Relaxed structures from a DFT study of these cases:
- C on O's site with added H near the interface of amorphous Al2O3 on bixbyite In2O3(001)
- C on O's site near the interface of amorphous Al2O3 on bixbyite In2O3(001)

They can include metastable forms and reference structures, such as a clean host or a free molecule. Learned potentials proposed many of the starting structures, and made any amorphous part.

A periodic cell (Al44CIn48O137), relaxed in r2SCAN:
230
Lattice="10.1571 0 0 0 10.1571 0 0 0 26.5713" pbc="T T T"
O 6.508 4.027 0.117
O 1.978 4.501 0.274
O 3.886 9.465 0.346
In 2.676 7.771 0.96
In 7.879 2.686 1.122
In 0.094 4.944 1.091
In 7.605 7.746 1.141
In 0.209 9.831 1.073
In 2.711 2.776 1.244
In 5.292 0.569 1.253
In 5.346 5.423 1.254
O 9.307 1.238 2.096
O 1.191 6.437 2.137
O 6.308 9.09 2.127
O 4.2 4.027 2.232
O 3.999 6.783 2.327
O 1.71 9.165 2.411
O 3.652 1.327 2.546
O 8.728 4.134 2.481
O 6.783 6.338 2.518
O 9.066 8.658 2.464
O 6.494 1.74 2.623
O 1.353 3.628 2.675
In 7.811 0.116 3.334
In 2.639 5.244 3.322
In 9.953 2.678 3.694
In 0.457 7.752 3.657
In 5.492 7.764 3.667
In 4.896 2.669 3.776
In 2.634 0.154 3.999
In 7.761 5.222 4.062
O 1.314 1.7 4.836
O 6.411 3.68 4.837
O 9.067 6.814 4.804
O 3.965 8.719 4.756
O 8.71 1.275 4.875
O 3.62 4.131 4.903
O 1.692 6.351 4.885
O 6.751 9.195 4.855
O 6.278 6.436 5.227
O 1.206 9.114 5.208
O 4.057 1.334 5.282
O 9.168 4.031 5.266
In 0.111 0.494 6.239
In 2.633 2.706 6.231
In 7.736 2.7 6.247
In 5.171 4.908 6.241
In 0.103 5.593 6.236
In 2.62 7.785 6.228
In 7.704 7.779 6.214
In 5.177 9.958 6.218
O 6.285 1.363 7.185
O 1.205 4.047 7.218
O 4.045 6.448 7.189
O 9.126 9.123 7.181
O 1.659 1.293 7.596
O 6.734 4.125 7.579
O 8.658 6.357 7.561
O 6.353 8.741 7.633
O 3.582 9.22 7.556
O 9.061 1.728 7.657
O 3.964 3.669 7.662
O 1.269 6.825 7.656
In 7.689 0.168 8.407
In 2.617 5.241 8.421
In 0.434 2.707 8.792
In 5.497 2.703 8.77
In 4.793 7.797 8.767
In 9.864 7.787 8.771
In 2.623 0.2 9.13
In 7.665 5.269 9.116
O 9.027 3.686 9.875
O 3.555 6.368 9.94
O 6.311 6.823 9.895
O 1.242 8.797 9.867
O 8.627 9.217 9.95
O 6.72 1.288 9.951
O 3.949 1.785 9.955
O 1.659 4.131 10.005
O 6.233 4.068 10.341
O 9.067 6.458 10.344
O 4.017 9.166 10.333
O 1.198 1.395 10.396
In 5.142 0.549 11.333
In 7.676 2.726 11.284
In 0.075 4.922 11.277
In 5.085 5.564 11.326
In 2.558 7.814 11.26
In 7.606 7.804 11.312
In 0.021 10.011 11.293
In 2.627 2.749 11.399
O 1.141 6.461 12.23
O 9.111 1.403 12.34
O 6.199 9.159 12.335
O 4.018 4.052 12.488
O 8.691 4.134 12.617
O 3.887 6.866 12.612
O 6.335 1.836 12.692
O 6.61 6.369 12.681
O 8.954 8.782 12.664
O 1.528 9.216 12.671
O 3.583 1.296 12.765
O 1.305 3.735 12.833
In 7.627 0.199 13.44
In 2.574 5.428 13.559
In 9.92 2.768 13.839
In 0.311 7.77 13.788
In 5.343 7.717 13.925
In 4.725 2.641 14.045
In 7.716 5.242 14.09
In 2.693 10.154 14.151
O 8.953 6.684 14.752
O 1.064 1.346 14.947
O 6.368 3.814 14.976
O 1.681 6.759 14.979
O 8.577 1.28 15.118
O 7.03 9.061 15.076
O 3.927 5.167 15.162
O 5.929 1.349 15.343
O 8.912 3.767 15.473
C 4.003 8.941 15.466
O 6.411 6.525 15.579
O 9.763 8.969 15.617
O 3.33 2.611 15.739
Al 7.35 2.444 15.762
Al 8.22 7.929 15.756
Al 9.963 0.483 15.899
Al 5.521 5.08 15.944
Al 5.671 9.889 15.911
O 1.276 4.022 16.205
O 3.453 8.123 16.329
Al 1.755 2.276 16.441
Al 3.072 4.403 16.544
Al 1.888 7.121 16.719
Al 9.836 4.779 16.765
O 4.855 4.121 17.24
O 0.203 6.43 17.263
O 0.624 1.127 17.392
O 7.941 4.989 17.43
O 7.364 2.13 17.549
O 8.194 7.91 17.53
O 5.89 9.73 17.626
O 2.818 5.856 17.677
O 1.401 8.463 17.96
O 2.529 2.977 18.225
Al 8.053 3.518 18.449
O 9.839 3.812 18.382
Al 7.823 6.414 18.387
Al 9.895 7.885 18.396
Al 4.312 3.174 18.565
Al 6.609 0.837 18.727
Al 5.775 8.349 18.835
Al 0.74 0.657 19.145
O 4.093 7.965 19.055
O 6.294 6.645 19.173
O 5.021 1.714 19.319
Al 1.169 3.565 19.321
Al 2.53 8.673 19.308
Al 3.274 6.117 19.418
O 9.674 9.512 19.461
O 9.046 6.807 19.634
O 2.453 0.246 19.665
O 6.885 3.908 19.684
O 4.32 4.524 19.697
O 6.713 9.463 19.831
O 7.797 1.47 20.023
O 0.428 2.12 20.138
O 1.939 4.841 20.276
O 2.029 7.28 20.274
Al 5.959 5.339 20.514
Al 3.971 0.968 20.747
Al 8.278 9.796 20.684
Al 6.548 2.583 20.932
O 4.364 6.308 21.15
Al 3.751 4.182 21.439
Al 8.64 6.733 21.358
Al 9.33 2.247 21.498
O 3.138 2.436 21.48
O 5.575 1.245 21.718
O 7.292 5.692 21.694
Al 1.682 6.13 21.665
O 3.754 9.5 21.746
O 5.5 3.946 21.794
O 7.984 8.344 21.837
O 9.233 0.518 21.985
O 7.837 2.97 22.076
O 10.103 6.058 22.093
Al 4.035 7.72 22.179
O 0.203 3.358 22.467
O 2.568 4.646 22.698
Al 1.869 2.829 22.809
O 2.449 7.329 22.847
O 1.529 0.964 22.954
Al 6.967 4.244 23.066
Al 2.972 10.148 23.195
Al 0.038 0.069 23.399
Al 6.982 8.288 23.351
Al 5.765 1.188 23.467
Al 10.019 4.88 23.456
O 5.254 7.748 23.477
O 0.147 8.562 23.947
O 6.936 10.022 23.966
O 4.142 0.924 24.11
O 6.204 2.729 24.152
O 8.459 4.655 24.165
O 6.155 5.395 24.157
O 7.981 7.361 24.44
Al 1.792 7.69 24.536
O 1.653 3.163 24.587
O 0.903 5.856 24.582
O 2.545 9.333 24.642
O 9.513 1.052 24.767
Al 4.862 6.352 24.889
Al 2.369 4.869 25.172
O 4.147 4.572 25.31
Al 7.516 5.779 25.271
Al 7.948 0.354 25.374
O 3.169 6.797 25.442
Al 9.478 7.766 25.398
Al 0.487 2.245 25.574
Al 5.306 3.253 25.575
Al 3.253 0.465 25.747
O 6.044 6.726 26.287
O 0.907 8.073 26.315
O 8.633 9.146 26.301
O 4.241 2 26.427
O 1.614 1.162 26.512
O 6.954 1.173 26.508
O 8.816 6.333 26.545
O 9.604 3.215 26.556

A periodic cell (Al44CIn48O137, charge +4), relaxed in r2SCAN:
230
Lattice="10.1571 0 0 0 10.1571 0 0 0 26.5713" pbc="T T T"
O 8.814 6.355 0.001
O 6.554 4.106 0.073
O 1.995 4.532 0.333
O 3.9 9.485 0.339
In 2.691 7.801 0.968
In 7.899 2.727 1.105
In 0.099 4.985 1.104
In 0.225 9.853 1.07
In 5.31 0.59 1.24
In 7.618 7.777 1.154
In 2.726 2.788 1.26
In 5.363 5.455 1.266
O 9.327 1.269 2.078
O 1.215 6.465 2.142
O 6.323 9.121 2.132
O 4.232 4.043 2.224
O 4.017 6.811 2.341
O 1.731 9.194 2.412
O 3.687 1.345 2.546
O 8.754 4.152 2.479
O 6.804 6.362 2.527
O 9.086 8.688 2.47
O 6.526 1.771 2.605
O 1.391 3.645 2.703
In 7.835 0.147 3.305
In 2.67 5.266 3.299
In 0.488 7.784 3.638
In 4.938 2.69 3.749
In 9.984 2.689 3.667
In 5.521 7.784 3.653
In 2.671 0.174 3.979
In 7.798 5.241 4.043
O 1.351 1.712 4.829
O 6.449 3.698 4.824
O 9.114 6.827 4.792
O 4.012 8.748 4.761
O 8.747 1.282 4.864
O 3.665 4.162 4.897
O 1.742 6.371 4.879
O 6.797 9.221 4.85
O 6.321 6.462 5.23
O 1.255 9.124 5.208
O 4.106 1.36 5.279
O 9.208 4.043 5.255
In 0.154 0.507 6.19
In 2.684 2.728 6.182
In 7.782 2.709 6.193
In 5.22 4.923 6.199
In 0.163 5.601 6.175
In 2.674 7.801 6.185
In 7.756 7.797 6.167
In 5.231 9.982 6.173
O 6.336 1.373 7.184
O 1.262 4.068 7.185
O 4.108 6.464 7.192
O 9.185 9.136 7.169
O 6.789 4.133 7.547
O 8.731 6.378 7.538
O 1.711 1.308 7.581
O 9.1 1.736 7.64
O 1.345 6.84 7.641
O 6.417 8.761 7.618
O 3.646 9.227 7.557
O 4.01 3.687 7.665
In 7.748 0.173 8.344
In 2.681 5.272 8.354
In 0.489 2.723 8.698
In 5.566 2.712 8.704
In 4.863 7.821 8.701
In 9.942 7.795 8.695
In 7.762 5.258 9.032
In 2.679 0.201 9.072
O 9.119 3.684 9.845
O 4.04 1.762 9.918
O 1.709 4.185 9.941
O 6.394 6.847 9.853
O 1.304 8.792 9.87
O 8.673 9.217 9.925
O 6.803 1.257 9.964
O 3.622 6.396 9.955
O 6.349 4.056 10.287
O 9.164 6.461 10.312
O 1.26 1.405 10.378
O 4.078 9.172 10.352
In 7.775 2.72 11.202
In 2.699 2.807 11.215
In 0.144 4.928 11.21
In 5.206 5.601 11.173
In 2.649 7.818 11.22
In 7.722 7.778 11.234
In 0.052 10.014 11.184
In 5.229 0.535 11.263
O 4.103 4.147 12.218
O 1.233 6.457 12.257
O 9.206 1.375 12.377
O 6.234 9.12 12.386
O 8.755 4.124 12.569
O 6.753 6.262 12.6
O 9.015 8.766 12.637
O 1.542 9.185 12.638
O 3.656 1.45 12.74
O 6.434 1.837 12.677
O 3.97 6.977 12.749
O 1.404 3.701 12.758
In 7.708 0.162 13.37
In 2.664 5.398 13.442
In 9.981 2.822 13.775
In 4.912 2.874 13.757
In 5.623 7.55 13.827
In 0.37 7.727 13.771
In 2.357 0.374 13.857
In 7.814 5.171 14.097
O 8.889 6.779 14.686
O 3.776 4.392 14.874
O 0.988 1.5 15.112
O 6.519 3.682 15.075
O 1.849 6.826 15.073
O 6.921 8.905 15.073
O 8.442 1.246 15.159
O 5.665 1.237 15.332
O 9.18 3.947 15.358
O 6.122 6.322 15.495
O 9.788 9.053 15.545
C 3.226 10.081 15.749
Al 7.089 2.16 15.8
Al 8.346 8.016 15.763
O 4.098 9.132 15.782
Al 9.864 0.556 15.964
Al 5.734 9.809 16.015
O 1.543 3.8 16.335
Al 6.007 4.832 16.377
Al 3.132 4.607 16.479
O 3.096 0.745 16.705
Al 10.072 4.561 16.723
Al 1.726 2.054 16.847
Al 1.601 6.992 16.806
O 4.67 3.919 17.178
O 0.09 6.214 17.234
O 7.503 4.874 17.413
O 0.375 1.076 17.545
O 8.254 7.841 17.505
O 7.203 2.057 17.553
O 2.866 5.967 17.584
O 6.018 9.639 17.68
O 1.287 8.372 17.922
O 9.71 3.761 18.315
O 2.4 2.783 18.414
Al 7.797 6.346 18.37
Al 7.938 3.394 18.486
Al 9.792 7.936 18.576
Al 4.16 3.103 18.666
Al 6.496 0.788 18.836
O 3.994 8.018 18.901
Al 5.7 8.322 18.944
O 6.255 6.635 19.129
Al 0.571 0.665 19.332
O 4.894 1.627 19.315
Al 2.445 8.693 19.302
Al 1.03 3.565 19.408
Al 3.215 6.145 19.455
O 8.986 6.732 19.645
O 9.556 9.472 19.567
O 2.263 0.218 19.709
O 6.798 3.893 19.694
O 4.222 4.524 19.692
O 7.7 1.472 20
O 6.56 9.453 19.977
O 0.266 2.174 20.223
O 1.801 4.921 20.162
O 1.965 7.307 20.256
Al 5.923 5.37 20.55
Al 3.961 0.957 20.822
Al 8.154 9.81 20.809
Al 6.536 2.613 20.994
O 4.364 6.417 21.055
Al 8.604 6.732 21.417
O 3.102 2.431 21.477
Al 3.75 4.127 21.465
O 5.558 1.283 21.747
Al 9.33 2.281 21.691
O 7.258 5.694 21.691
Al 1.64 6.145 21.688
O 3.72 9.518 21.742
O 5.469 3.982 21.799
O 7.943 8.336 21.879
O 9.173 0.537 22.039
O 7.82 3.013 22.101
O 10.071 6.066 22.119
Al 4.021 7.742 22.21
O 0.204 3.397 22.57
O 2.535 4.672 22.597
O 2.43 7.343 22.841
O 1.492 0.982 22.94
Al 1.869 2.848 22.869
Al 6.948 4.271 23.128
Al 2.931 0.001 23.211
Al 0.026 0.064 23.444
Al 6.953 8.296 23.42
Al 5.741 1.204 23.512
Al 9.995 4.925 23.527
O 5.226 7.777 23.497
O 0.128 8.554 23.952
O 6.924 10.046 23.984
O 4.104 0.95 24.099
O 6.175 2.769 24.144
O 8.431 4.674 24.198
O 6.136 5.446 24.162
O 7.968 7.361 24.473
O 1.717 3.185 24.626
O 0.922 5.864 24.602
Al 1.774 7.705 24.563
O 2.513 9.354 24.655
O 9.521 1.083 24.781
Al 4.851 6.382 24.924
O 4.151 4.606 25.327
Al 2.381 4.91 25.254
Al 7.481 5.772 25.338
Al 7.951 0.387 25.391
Al 9.458 7.785 25.427
O 3.155 6.819 25.46
Al 0.51 2.274 25.596
Al 5.309 3.286 25.596
Al 3.247 0.49 25.761
O 6.032 6.765 26.306
O 0.899 8.089 26.325
O 8.627 9.178 26.312
O 4.25 2.026 26.428
O 1.623 1.182 26.528
O 6.946 1.237 26.488
O 9.624 3.266 26.546

A periodic cell (Al44CIn48O137, charge +4), relaxed in r2SCAN:
230
Lattice="10.1571 0 0 0 10.1571 0 0 0 26.5713" pbc="T T T"
O 6.552 4.11 0.067
O 1.992 4.528 0.334
O 3.902 9.486 0.337
In 2.695 7.801 0.979
In 7.899 2.733 1.108
In 0.099 4.989 1.105
In 0.227 9.854 1.075
In 5.311 0.588 1.242
In 7.624 7.777 1.159
In 2.727 2.787 1.267
In 5.366 5.455 1.27
O 9.327 1.272 2.073
O 1.22 6.465 2.143
O 6.327 9.12 2.131
O 4.236 4.04 2.224
O 4.024 6.807 2.346
O 1.736 9.193 2.411
O 3.69 1.343 2.545
O 8.759 4.155 2.478
O 6.811 6.359 2.526
O 9.093 8.687 2.468
O 6.528 1.77 2.603
O 1.394 3.647 2.705
In 7.839 0.147 3.307
In 2.676 5.262 3.306
In 0.493 7.781 3.644
In 9.991 2.688 3.672
In 5.533 7.779 3.659
In 4.942 2.687 3.752
In 2.679 0.17 3.982
In 7.807 5.239 4.049
O 1.361 1.711 4.833
O 6.458 3.694 4.818
O 9.122 6.823 4.796
O 4.019 8.742 4.758
O 6.808 9.213 4.848
O 8.757 1.279 4.858
O 3.672 4.154 4.901
O 1.744 6.364 4.883
O 6.333 6.456 5.233
O 1.266 9.12 5.203
O 4.113 1.353 5.277
O 9.221 4.042 5.257
In 0.165 0.501 6.189
In 2.697 2.72 6.192
In 7.791 2.704 6.191
In 5.231 4.914 6.204
In 0.172 5.6 6.189
In 2.682 7.791 6.184
In 7.769 7.79 6.175
In 5.239 9.975 6.173
O 6.347 1.367 7.167
O 1.277 4.068 7.199
O 4.111 6.449 7.181
O 9.206 9.124 7.164
O 6.803 4.125 7.542
O 8.752 6.374 7.549
O 3.649 9.21 7.548
O 1.724 1.294 7.587
O 9.116 1.732 7.629
O 6.422 8.754 7.61
O 4.022 3.672 7.673
O 1.359 6.848 7.659
In 7.763 0.165 8.331
In 2.694 5.263 8.375
In 0.5 2.718 8.698
In 5.581 2.701 8.706
In 4.873 7.798 8.693
In 9.958 7.793 8.722
In 7.786 5.241 9.034
In 2.687 0.166 9.072
O 9.139 3.674 9.843
O 6.423 6.824 9.819
O 6.813 1.258 9.929
O 4.051 1.723 9.92
O 3.639 6.382 9.947
O 8.699 9.214 9.897
O 1.733 4.169 9.979
O 1.32 8.762 9.98
O 6.376 4.048 10.28
O 9.197 6.46 10.34
O 4.091 9.155 10.323
O 1.261 1.378 10.359
In 5.261 0.504 11.249
In 2.708 2.718 11.218
In 7.787 2.694 11.198
In 0.154 4.917 11.227
In 5.257 5.599 11.177
In 7.703 7.785 11.221
In 0.055 10.033 11.201
In 2.72 7.821 11.275
O 4.182 4.026 12.171
O 6.236 9.08 12.29
O 9.167 1.345 12.376
O 1.276 6.431 12.4
O 6.453 1.803 12.645
O 8.771 4.111 12.554
O 6.779 6.281 12.62
O 4.045 6.846 12.64
O 9.049 8.799 12.555
O 1.423 3.623 12.741
O 3.684 1.393 12.815
O 1.718 9.211 12.876
In 2.783 5.227 13.262
In 7.635 0.092 13.425
In 9.954 2.763 13.75
In 0.334 7.842 13.681
In 4.974 2.825 13.778
In 5.636 7.554 13.934
In 2.502 0.46 14.146
In 7.862 5.185 14.095
O 9.076 6.738 14.653
O 3.855 4.518 14.866
O 7.063 8.833 14.912
O 0.966 1.464 15.079
O 6.571 3.581 15.095
O 5.665 1.163 15.197
O 8.488 1.208 15.181
C 3.671 7.907 15.182
O 9.219 3.929 15.317
O 2.574 7.233 15.372
O 6.396 6.226 15.496
O 9.901 8.998 15.57
O 3.558 9.149 15.559
Al 8.376 7.979 15.689
Al 7.079 2.015 15.786
Al 9.901 0.516 15.97
Al 4.653 0.288 16.289
O 3.27 1.352 16.258
O 1.598 3.832 16.275
Al 6.11 4.761 16.371
Al 3.195 4.6 16.48
Al 10.122 4.545 16.655
Al 1.803 2.108 16.809
O 0.218 6.215 16.987
Al 1.693 7.055 17.025
O 4.723 3.945 17.196
O 7.573 4.857 17.436
O 0.463 1.081 17.525
O 7.182 2.029 17.547
O 8.277 7.858 17.461
O 5.564 9.78 17.602
O 2.893 5.919 17.666
O 1.243 8.384 18.086
O 9.745 3.786 18.278
Al 7.778 6.375 18.337
O 2.386 2.848 18.437
Al 7.96 3.387 18.473
Al 9.692 8.095 18.61
Al 4.146 3.139 18.668
Al 6.437 0.796 18.77
Al 5.615 8.338 18.797
O 3.915 8.002 18.904
O 6.205 6.651 19.037
Al 0.603 0.741 19.316
O 4.871 1.666 19.33
Al 1.028 3.615 19.405
Al 3.22 6.147 19.525
Al 2.425 8.716 19.458
O 8.977 6.796 19.614
O 9.545 9.589 19.577
O 2.283 0.271 19.736
O 6.801 3.89 19.677
O 4.223 4.532 19.728
O 6.647 9.409 19.734
O 7.641 1.46 19.989
O 0.248 2.227 20.223
O 1.792 4.948 20.204
O 1.989 7.314 20.37
Al 5.921 5.372 20.519
Al 3.942 0.979 20.828
Al 8.115 9.878 20.774
Al 6.534 2.61 20.978
O 4.392 6.431 21.067
Al 8.588 6.775 21.401
O 3.107 2.44 21.514
Al 3.764 4.126 21.499
O 7.253 5.721 21.648
O 5.566 1.254 21.735
Al 9.34 2.307 21.714
O 3.696 9.51 21.726
O 5.485 3.979 21.8
Al 1.632 6.143 21.751
O 7.89 8.386 21.839
O 9.153 0.563 22.038
O 7.818 3.028 22.086
O 10.044 6.091 22.126
Al 4.022 7.739 22.228
O 0.209 3.417 22.599
O 2.549 4.678 22.628
O 1.481 0.981 22.928
Al 1.871 2.852 22.891
O 2.446 7.338 22.892
Al 6.929 4.272 23.121
Al 2.917 10.154 23.213
Al 0.009 0.073 23.438
Al 6.945 8.318 23.415
Al 5.737 1.205 23.51
Al 9.965 4.945 23.535
O 5.22 7.805 23.512
O 0.122 8.562 23.946
O 6.925 10.06 23.988
O 4.099 0.944 24.088
O 6.16 2.775 24.135
O 6.121 5.465 24.14
O 8.404 4.676 24.195
O 7.966 7.369 24.449
O 1.737 3.165 24.645
O 0.92 5.854 24.599
Al 1.772 7.715 24.593
O 2.5 9.367 24.666
O 9.52 1.091 24.782
Al 4.842 6.389 24.932
O 4.152 4.611 25.329
Al 2.38 4.902 25.256
Al 7.465 5.785 25.329
Al 7.949 0.398 25.396
Al 9.447 7.796 25.422
O 3.151 6.824 25.485
Al 0.511 2.273 25.607
Al 5.306 3.285 25.599
Al 3.245 0.495 25.766
O 6.033 6.766 26.302
O 0.89 8.086 26.321
O 8.619 9.184 26.31
O 4.245 2.025 26.423
O 1.619 1.18 26.541
O 6.939 1.252 26.484
O 9.62 3.275 26.54
O 8.807 6.362 26.557

A periodic cell (Al44CIn48O137, charge +3, net moment 1 μB), relaxed in r2SCAN:
230
Lattice="10.1571 0 0 0 10.1571 0 0 0 26.5713" pbc="T T T"
O 6.55 4.111 0.063
O 1.987 4.529 0.317
O 3.897 9.486 0.33
In 2.685 7.803 0.965
In 7.894 2.73 1.1
In 0.097 4.984 1.102
In 0.22 9.856 1.065
In 5.304 0.593 1.236
In 7.617 7.78 1.151
In 2.721 2.792 1.256
In 5.361 5.459 1.264
O 9.322 1.274 2.064
O 1.213 6.471 2.129
O 6.32 9.125 2.12
O 4.229 4.045 2.211
O 4.016 6.813 2.331
O 1.729 9.199 2.398
O 3.681 1.349 2.534
O 8.747 4.157 2.467
O 6.803 6.365 2.517
O 9.085 8.692 2.459
O 6.521 1.774 2.594
O 1.381 3.656 2.688
In 7.832 0.152 3.303
In 2.668 5.271 3.298
In 0.487 7.787 3.636
In 4.934 2.695 3.746
In 9.98 2.695 3.666
In 5.521 7.788 3.652
In 2.669 0.178 3.975
In 7.796 5.246 4.041
O 4.007 8.753 4.744
O 8.746 1.289 4.85
O 1.351 1.718 4.812
O 6.449 3.703 4.81
O 9.11 6.832 4.778
O 6.793 9.223 4.836
O 3.664 4.165 4.882
O 1.738 6.378 4.866
O 9.207 4.05 5.242
O 6.32 6.465 5.217
O 1.251 9.131 5.193
O 4.104 1.364 5.263
In 0.154 0.513 6.188
In 2.683 2.732 6.18
In 7.78 2.716 6.192
In 5.219 4.928 6.197
In 0.16 5.608 6.176
In 2.672 7.808 6.181
In 7.755 7.803 6.166
In 5.229 9.989 6.172
O 6.337 1.38 7.169
O 1.262 4.072 7.17
O 4.106 6.472 7.174
O 9.183 9.142 7.156
O 6.79 4.141 7.533
O 8.73 6.383 7.524
O 3.644 9.234 7.535
O 1.711 1.312 7.56
O 9.101 1.743 7.623
O 4.013 3.693 7.646
O 1.342 6.847 7.625
O 6.416 8.767 7.603
In 7.749 0.18 8.346
In 2.681 5.278 8.352
In 0.489 2.727 8.696
In 5.565 2.719 8.703
In 4.863 7.827 8.698
In 9.942 7.803 8.695
In 7.761 5.265 9.03
In 2.68 0.207 9.063
O 9.117 3.693 9.832
O 6.398 6.852 9.84
O 4.037 1.766 9.898
O 1.707 4.189 9.929
O 3.623 6.403 9.937
O 1.308 8.801 9.857
O 8.68 9.226 9.918
O 6.801 1.267 9.952
O 6.349 4.062 10.277
O 9.165 6.471 10.299
O 4.085 9.174 10.326
O 1.258 1.412 10.354
In 7.78 2.726 11.199
In 2.699 2.807 11.209
In 0.146 4.938 11.203
In 5.208 5.609 11.169
In 2.652 7.827 11.215
In 7.723 7.788 11.232
In 0.061 10.021 11.189
In 5.228 0.536 11.26
O 4.101 4.152 12.204
O 1.228 6.465 12.256
O 9.215 1.385 12.373
O 6.24 9.123 12.376
O 8.763 4.135 12.564
O 6.758 6.269 12.601
O 9.021 8.771 12.642
O 1.553 9.186 12.641
O 3.675 1.451 12.722
O 6.447 1.846 12.68
O 3.973 6.974 12.726
O 1.414 3.706 12.756
In 7.713 0.172 13.363
In 2.669 5.401 13.423
In 4.918 2.888 13.742
In 2.35 0.409 13.848
In 9.988 2.832 13.771
In 5.616 7.559 13.818
In 0.377 7.735 13.772
In 7.828 5.185 14.09
O 8.899 6.789 14.71
O 3.805 4.439 14.871
O 0.987 1.528 15.14
O 6.536 3.691 15.086
O 1.855 6.827 15.087
O 6.922 8.926 15.078
O 8.443 1.263 15.17
O 5.654 1.249 15.354
O 9.205 3.981 15.36
O 6.122 6.352 15.513
O 9.79 9.066 15.576
Al 7.081 2.161 15.805
Al 8.34 8.037 15.763
O 4.078 9.148 15.808
C 3.214 10.103 15.755
Al 9.861 0.575 15.973
Al 5.722 9.813 16.011
O 1.56 3.833 16.358
Al 6 4.846 16.358
Al 3.142 4.65 16.462
O 3.086 0.766 16.717
Al 10.089 4.598 16.722
Al 1.724 2.074 16.845
Al 1.616 7.023 16.81
O 4.665 3.936 17.177
O 0.106 6.25 17.269
O 7.492 4.893 17.414
O 8.243 7.852 17.509
O 0.373 1.095 17.559
O 7.208 2.067 17.566
O 2.875 5.993 17.596
O 6.009 9.648 17.682
O 1.298 8.398 17.931
O 9.712 3.789 18.314
O 2.395 2.781 18.43
Al 7.78 6.364 18.366
Al 7.937 3.427 18.465
Al 9.798 7.923 18.558
Al 4.153 3.111 18.653
Al 6.499 0.795 18.834
O 3.993 8.029 18.928
Al 5.698 8.332 18.939
O 6.244 6.642 19.14
Al 0.57 0.669 19.327
O 4.897 1.642 19.318
Al 2.442 8.703 19.314
Al 1.028 3.569 19.404
Al 3.217 6.155 19.453
O 8.975 6.736 19.643
O 9.563 9.467 19.568
O 2.266 0.229 19.728
O 6.807 3.892 19.698
O 4.225 4.529 19.686
O 7.697 1.456 20.021
O 6.558 9.453 19.976
O 0.258 2.179 20.219
O 1.806 4.919 20.172
O 1.958 7.309 20.258
Al 5.918 5.364 20.544
Al 3.942 0.962 20.811
Al 8.155 9.81 20.8
Al 6.525 2.607 20.988
O 4.35 6.406 21.065
Al 8.595 6.733 21.409
O 3.092 2.439 21.476
Al 3.737 4.139 21.457
O 5.54 1.284 21.746
Al 9.314 2.28 21.677
O 7.25 5.694 21.691
Al 1.634 6.147 21.685
O 3.714 9.517 21.742
O 5.46 3.981 21.795
O 7.939 8.337 21.876
O 9.171 0.535 22.038
O 7.806 3.008 22.103
O 10.063 6.066 22.113
Al 4.013 7.743 22.207
O 0.19 3.394 22.563
O 2.526 4.675 22.603
O 2.422 7.345 22.84
O 1.49 0.982 22.937
Al 1.859 2.85 22.859
Al 6.937 4.272 23.119
Al 2.927 0.002 23.208
Al 0.023 0.066 23.439
Al 6.948 8.298 23.413
Al 5.734 1.206 23.507
Al 9.986 4.924 23.52
O 5.22 7.779 23.493
O 0.12 8.555 23.946
O 6.918 10.048 23.978
O 4.099 0.947 24.1
O 6.166 2.77 24.14
O 8.421 4.675 24.192
O 6.128 5.447 24.155
O 7.96 7.361 24.467
O 1.708 3.184 24.617
O 0.912 5.864 24.595
Al 1.765 7.707 24.56
O 2.504 9.356 24.651
O 9.516 1.084 24.777
Al 4.843 6.382 24.918
Al 2.373 4.909 25.239
O 4.142 4.606 25.315
Al 7.472 5.772 25.333
Al 7.945 0.389 25.385
Al 9.451 7.784 25.42
O 3.148 6.82 25.452
Al 0.504 2.276 25.591
Al 5.302 3.289 25.591
Al 3.241 0.493 25.757
O 6.024 6.767 26.298
O 0.892 8.088 26.315
O 8.62 9.18 26.302
O 4.244 2.029 26.421
O 1.618 1.185 26.52
O 6.94 1.242 26.478
O 9.616 3.27 26.535
O 8.808 6.356 26.564
